DFT results

| Crystal | Space group | Theory | Remark | Direct absorption edge (α = 1 μm⁻¹) [eV] | Calculated energy difference ΔE (absorption onset minus band gap) [eV] | Direct absorption edge (α = 10 μm⁻¹) [eV] | Optical absorption coefficient for vertical transitions at a wavelength of 589 nm [per μm] | Maximum theoretical PV efficiency for a 0.5-micrometer-thick absorber (direct absorption only) [%] |
|---|---|---|---|---|---|---|---|---|
| CsSbS2 | P21/c | r2SCAN+rVV10 shifted to the HSE06 gap | - | 2.79 | 0.17 | 3.18 | 0.00 | 6.7 |
| C18H24O2 | P-1 | r2SCAN+rVV10 shifted to the HSE06 gap | - | 3.67 | 0.04 | 3.73 | 0.00 | 0.6 |
| MgGaON | Pca21 | r2SCAN shifted to the HSE06 gap | - | 3.51 | 0.07 | 4.43 | 0.00 | 1.2 |
| SrYAl3O7 | Cmm2 | r2SCAN shifted to the HSE06 gap | - | 6.25 | 0.29 | 7.13 | 0.00 | 0.0 |
| C9H8OS | P212121 | r2SCAN+rVV10 shifted to the HSE06 gap | - | 4.14 | 0.03 | 4.20 | 0.00 | 0.0 |
| C9H20Br5N | I-4 | r2SCAN+rVV10 shifted to the HSE06 gap | - | 4.06 | 0.38 | 4.07 | 0.00 | 0.0 |
| Tl2Sn(PO4)2 | P-3 | r2SCAN shifted to the HSE06 gap | - | 5.07 | 0.10 | 5.19 | 0.00 | 0.0 |
| C12H10N4 | P21/c | r2SCAN+rVV10 shifted to the HSE06 gap | - | 3.54 | 0.13 | 3.78 | 0.00 | 1.0 |
| FrLaMnSe3 | Cmcm | r2SCAN+rVV10 shifted to the HSE06 gap | - | 3.13 | 0.23 | 3.50 | 0.00 | 3.2 |
| C6H18I4N2Pb | P21/c | r2SCAN+rVV10 shifted to the HSE06 gap | - | 2.81 | 0.01 | 3.43 | 0.00 | 6.6 |
| Rb4HCl3 | Cmmm | r2SCAN+rVV10 shifted to the HSE06 gap | - | 4.99 | 0.21 | 5.14 | 0.00 | 0.0 |
| Nd2V2O4(SeO3)4·H2O | C2/c | r2SCAN shifted to the HSE06 gap | 4f levels left out | 3.82 | 0.42 | 3.92 | 0.00 | 0.6 |
| MgSnSi2O6 | C2/c | r2SCAN shifted to the HSE06 gap | - | 4.40 | 0.17 | 4.54 | 0.00 | 0.0 |
| KFeCr2O8 | P-3 | r2SCAN+U shifted to the HSE06 gap | - | 3.47 | 0.20 | 3.61 | 0.00 | 1.6 |
| SrZnV2O7 | P21/c | r2SCAN shifted to the HSE06 gap | - | 4.49 | 0.07 | 4.69 | 0.00 | 0.0 |
| ramsdellite-type titania | - | r2SCAN shifted to the HSE06 gap | - | 4.28 | 0.14 | 4.55 | 0.00 | 0.0 |
| C14H16CuN6S2 | Cmc21 | r2SCAN+rVV10 shifted to the HSE06 gap | - | 3.27 | 0.11 | 3.50 | 0.00 | 2.3 |
| C4H6CdO2S4 | C2/c | r2SCAN+rVV10 shifted to the HSE06 gap | - | 3.55 | 0.18 | 4.22 | 0.00 | 1.1 |
| C10H19NO6 | P1 | r2SCAN+rVV10 shifted to the HSE06 gap | - | 6.80 | 0.09 | 7.07 | 0.00 | 0.0 |
| K3ScU2O9 | P-3m1 | r2SCAN shifted to the HSE06 gap | - | 4.21 | 0.57 | 4.28 | 0.00 | 0.0 |
| ordered Cs0.5Li0.5AgBr2 | I222 | r2SCAN+rVV10 shifted to the HSE06 gap | - | 4.07 | 1.14 | 4.54 | 0.00 | 0.0 |
| RbBa2Nb3O10 | P4/mmm | r2SCAN shifted to the HSE06 gap | - | 3.78 | 0.98 | 4.30 | 0.00 | 0.2 |
| Li3Ca2OsO6 | C2/m | r2SCAN shifted to the HSE06 gap | - | 3.03 | 0.07 | 3.21 | 0.00 | 3.1 |
| La2NiGeO6 | C2/m | r2SCAN+U shifted to the HSE06 gap | - | 5.04 | 0.24 | 5.64 | 0.00 | 0.0 |
| Ba2GaTaO6 | R-3m | r2SCAN shifted to the HSE06 gap | - | 5.66 | 0.33 | 6.03 | 0.00 | 0.0 |
| BaYb2CoO5 | Pnma | r2SCAN+U shifted to the HSE06 gap | - | 3.39 | 0.05 | 3.48 | 0.00 | 1.7 |
| BeGeBr4 | Cmcm | r2SCAN+rVV10 shifted to the HSE06 gap | - | 4.03 | 0.03 | 4.08 | 0.00 | 0.0 |
| Mg2ScPaN4 | P2/m | r2SCAN shifted to the HSE06 gap | - | 3.23 | 0.63 | 3.72 | 0.00 | 2.0 |
| C18H10Br2N2O2S | C2/c | r2SCAN+rVV10 shifted to the HSE06 gap | - | 3.17 | 0.02 | 3.29 | 0.00 | 3.0 |
| CuCdCl4·4H2O | P-1 | r2SCAN+rVV10 shifted to the HSE06 gap | - | 3.80 | 0.23 | 4.89 | 0.00 | 0.5 |
| C4H13NO6P2Zn | P-1 | r2SCAN+rVV10 shifted to the HSE06 gap | - | 7.08 | 0.17 | 7.94 | 0.00 | 0.0 |
| Ca3(SeO4)(TeO3)2 | P21 | r2SCAN shifted to the HSE06 gap | - | 5.35 | 0.13 | 5.62 | 0.00 | 0.0 |